orthorhombic Nb$_{5}$Ni [Cmmm, No. 65], -1% (001) biaxial strain
functional: DFT-r2SCAN
longest Ni bond length in the first coordination shell: 3.338 Å
strain component in the direction normal to (001): 1.040 %

orthorhombic NiGe [Pnma], -1% biaxial strain in the (001) plane
functional: DFT-r2SCAN
longest Ni bond length in the first coordination shell: 2.863 Å
strain component in the direction normal to (001): 1.242 %

MoPt2-type VNi$_{2}$, +0.8% (010) biaxial strain
functional: DFT-r2SCAN
longest Ni bond length in the first coordination shell: 2.547 Å
strain component in the direction normal to (010): -1.093 %

orthorhombic Co$_{4}$Ni [Immm, No. 71], -1.2% (100) biaxial strain
functional: DFT-r2SCAN
longest Ni bond length in the first coordination shell: 2.490 Å
strain component in the direction normal to (100): 0.859 %

orthorhombic TiTaNi$_{2}$Al$_{4}$ [Pmm2, No. 25]
functional: DFT-r2SCAN
longest Ni bond length in the first coordination shell: 2.890 Å

orthorhombic FeNi$_{4}$ [Immm, No. 71], +1.5% (100) biaxial strain
functional: DFT-r2SCAN
longest Ni bond length in the first coordination shell: 2.560 Å
strain component in the direction normal to (100): -0.921 %

La6Cu3Ni [Amm2]
functional: DFT-r2SCAN
longest Ni bond length in the first coordination shell: 3.153 Å